Computed values

| crystal | space group | case | method | remark | E_form (EF at midgap) [eV] |
|---|---|---|---|---|---|
| ordered Mg0.75Hg0.25Se | Pmn21, orthorhombic | native Mg interstitial (Mg_i), at the allowed chemical potentials that minimize its formation energy | r2SCAN+rVV10 with HSE06 band edges | further charges may be stable | 1.62 |
| CdInSbTe | R3m, rhombohedral | O on the Sb site (O_Sb), at the allowed chemical potentials that minimize its formation energy | r2SCAN+rVV10 with HSE06 band edges | - | 2.08 |
| NaBaPdH3 | P63/mmc, hexagonal | H monovacancy (V_H), in equilibrium with the competing phases the host would decompose into | r2SCAN with HSE06 band edges | - | 0.42 |
| ordered CuIn0.5Al0.5Se2 | I-4, tetragonal | Se monovacancy (V_Se), at the allowed chemical potentials that minimize its formation energy | r2SCAN with HSE06 band edges | - | 1.88 |
| Cu2HfTe2Se | C2/m | F on Se's site, in the growth that favours it most | r2SCAN with HSE06 band edges | - | 2.16 |
| Rb2Hg3S4 | Ibam | S on Hg's site, site 8g at 0 0.34 0.25, in the growth that favours it most | r2SCAN+rVV10 with HSE06 band edges | further charges may be stable; From another starting structure this defect rearranged the whole cell, so a lower form exists, its energies are upper limits, and its levels may be wrong | 0.89 |
| 2H-MoS2 | P63/mmc | interstitial C, in the growth that favours it most | r2SCAN+rVV10 with HSE06 band edges | - | 3.64 |
| Na2PdO2 | Immm | interstitial H, in the growth that favours it most | r2SCAN with HSE06 band edges | - | 2.14 |
| CaGaO(BO3) | Ccc2, orthorhombic | O monovacancy (V_O), Wyckoff position 8d at (0.15, 0.37, 0.73), chemical potential limit that minimizes the defect formation energy | r2SCAN with HSE06 band edges | further charges may be stable | 1.13 |
| Ba2CaC6O6N6 | R-3 | N vacancy, in equilibrium with the phases into which the crystal would decompose | r2SCAN with HSE06 band edges | further charges may be stable | 2.04 |
| Sr2VN3 | C2/c | Si on N's site, site 8f at 0.22 0.34 0.37, in the growth that favours it most | r2SCAN with HSE06 band edges | - | 2.47 |
| Mg2HgS3 | Fdd2, orthorhombic | Mg monovacancy (V_Mg), 8a position (0, 0, 0), optimal growth conditions for forming this defect | r2SCAN with HSE06 band edges | further charges may be stable | 2.03 |
| AgInGeTe4 | I-4, tetragonal | Cr on the In site (Cr_In), at the allowed chemical potentials that minimize its formation energy | r2SCAN+rVV10 with HSE06 band edges | - | 1.20 |
| ordered Cd0.25Zn0.75S | P-43m, cubic | Li on the Zn site (Li_Zn), at the allowed chemical potentials that minimize its formation energy | r2SCAN with HSE06 band edges | further charges may be stable | 0.00 |
| Al3BC3 | P63cm, hexagonal | Al monovacancy (V_Al), 6c site at fractional coordinates (0.35, 0, 0.89), growth optimized for forming this defect | r2SCAN with HSE06 band edges | further charges may be stable | 5.02 |
| scheelite-type yttrium orthotantalate | - | Y monovacancy (V_Y), at the allowed chemical potentials that minimize its formation energy | r2SCAN with HSE06 band edges | further charges may be stable | 0.90 |